{"formula": "LiVF5·H2O", "sg": "C2", "xc": "the RPA on the spins' coupling (on r2SCAN+U's orbitals)", "remark": "too small to rank the orders", "RPA energy difference ΔE = E(AFM) − E(FM) [meV per magnetic atom]": 0.0}
{"formula": "CrF5 (chromium pentafluoride)", "sg": "Pbcm", "xc": "the RPA on the spins' coupling (on r2SCAN+U's orbitals)", "remark": "too small to rank the orders", "RPA energy difference ΔE = E(AFM) − E(FM) [meV per magnetic atom]": -3}
{"formula": "Y2MnFeO6", "sg": "P2_1/c", "xc": "the RPA on the spins' coupling (on r2SCAN+U's orbitals)", "RPA energy difference ΔE = E(AFM) − E(FM) [meV per magnetic atom]": -95}
{"formula": "LiFe2Rh3O8", "sg": "R3m", "xc": "the RPA on the spins' coupling (on r2SCAN+U's orbitals)", "RPA energy difference ΔE = E(AFM) − E(FM) [meV per magnetic atom]": -78, "RPA superexchange coupling across one anion [meV]": -25.9}
{"formula": "ZrMoO4", "sg": "I4_1/amd", "xc": "the RPA on the spins' coupling (on r2SCAN+U's orbitals)", "remark": "too small to rank the orders", "RPA energy difference ΔE = E(AFM) − E(FM) [meV per magnetic atom]": -1}
{"formula": "MgCoAs2O7", "sg": "P2_1/c", "xc": "the RPA on the spins' coupling (on r2SCAN+U's orbitals)", "remark": "too small to rank the orders", "RPA energy difference ΔE = E(AFM) − E(FM) [meV per magnetic atom]": -1}
{"formula": "Ba2CoGe2O7", "sg": "P-421m", "xc": "the RPA on the spins' coupling (on r2SCAN+U's orbitals)", "remark": "too small to rank the orders", "RPA energy difference ΔE = E(AFM) − E(FM) [meV per magnetic atom]": -2}
{"formula": "LiLa2MoO6", "sg": "P2_1/c", "xc": "the RPA on the spins' coupling (on r2SCAN+U's orbitals)", "remark": "too small to rank the orders", "RPA energy difference ΔE = E(AFM) − E(FM) [meV per magnetic atom]": 1}
{"formula": "calcite-type vanadium borate", "sg": "R-3c", "xc": "the RPA on the spins' coupling (on r2SCAN+U's orbitals)", "remark": "too small to rank the orders", "RPA energy difference ΔE = E(AFM) − E(FM) [meV per magnetic atom]": 3}
{"formula": "Al4V2O9", "sg": "P-3c1", "xc": "the RPA on the spins' coupling (on r2SCAN+U's orbitals)", "remark": "too small to rank the orders", "RPA energy difference ΔE = E(AFM) − E(FM) [meV per magnetic atom]": -2}
{"formula": "Dy2NiMnO6", "sg": "P21/c", "xc": "the RPA on the spins' coupling (on r2SCAN+U's orbitals)", "RPA energy difference ΔE = E(AFM) − E(FM) [meV per magnetic atom]": 6, "RPA superexchange coupling across one anion [meV]": 3.0}
{"formula": "CaMo2O4", "sg": "Fd-3m", "xc": "the RPA on the spins' coupling (on r2SCAN+U's orbitals)", "RPA energy difference ΔE = E(AFM) − E(FM) [meV per magnetic atom]": -139}